Calculated properties

[rev-vdW-DF2] SnSSe (P21/m): average volume per atom = 25.2 Å3/atom
[MACE-MPA-0 (machine-learned potential)] HfPt2Au (P4/mmm) (remark: without LO-TO splitting): ω_max(Γ) = 157 cm^-1
[HISS] Rh2CuAl (I4/mmm, #139), using the Pt2CuAl cell parameters: DOS within ~0.2 eV of E_F = 0.423 states/eV per atom, average electron speed at the Fermi level = 7.457 10⁵ m/s
[PBEsol] BaMgPt2In (F222, #22): average volume per atom = 22.8 Å3/atom
[AFQMC] SrGeN2 (I-42d, #122): crystal binding energy relative to isolated atoms = 4.559 eV/atom
[HISS] LaScGa2 (P4/mmm, #123), under uniaxial strain of +0.5% in the [001] direction: DOS within ~0.2 eV of E_F = 0.434 states/eV per atom, average electron speed at the Fermi level = 5.326 10⁵ m/s
[PBEsol] NbWGeC3 (P3m1, #156): DOS within ~0.2 eV of E_F = 0.426 states/eV per atom, isotropic shear modulus μ (Hill approximation) = 75.56 GPa, Young's modulus (Voigt–Reuss–Hill average) = 202.5 GPa, c11 = 338.3 GPa, c12 = 124.7 GPa, c13 = 144.1 GPa
[r2SCAN+SOC] IrCuAl4 (C2/m): DOS within ~0.2 eV of E_F = 0.264 states/eV per atom
[PET-OMat-S (machine-learned potential)] RbReCl6 (R-3) (remark: without LO-TO splitting): ω_max(Γ) = 361 cm^-1
[r2SCAN+D3(BJ)] VCdBr4 (C2/m, #12): unit-cell parameter a = 14.13 angstrom, lattice parameter b = 3.884 angstrom, cell parameter along the c axis = 6.786 angstrom, calculated density = 4.897 g cm⁻³, average nearest-neighbor distance = 2.667 angstrom, ∠(a, c) of the conventional cell = 118.5 deg
[OFR2] Hf3VPt4 (I4mm, #107): computed VBM–CBM gap = 0.00 eV
[SevenNet-0 (machine-learned potential)] Mg3GeS4 (I-42m) (remark: doubtful: the cell is unstable against strain in DFT): isotropic shear modulus μ (Hill approximation) = 4.63 GPa, Young's modulus (Voigt–Reuss–Hill average) = 13.41 GPa, c11 = 54.49 GPa, c12 = 39.50 GPa, c13 = 38.26 GPa, c33 = 51.54 GPa
[HSE06] SrAuF5 (P-1): computed VBM–CBM gap = 4.42 eV
[HSE12+SOC] Mo2CSi (Pmm2, #25): DOS within ~0.2 eV of E_F = 0.311 states/eV per atom, average electron speed at the Fermi level = 5.305 10⁵ m/s
[AM05] AgCu6Si (P-6m2): heat of formation = -0.03 eV/atom
[r²SCAN] YAu2Si2 (I4/mmm, #139), shear strain of +6.75% between the [110] and [001] directions: DOS within ~0.2 eV of E_F = 0.228 states/eV per atom, ΔE vs. the undeformed cell = 17.03 meV per atom, τ_shear = 4.402 GPa